Calculated properties

When Sr2CrNbO6 in C2/m is calculated with PBEsol (remark: not the ground state), the frequency of the lowest Γ-point optical mode (negative values denote imaginary frequencies) is 40.54 1/cm.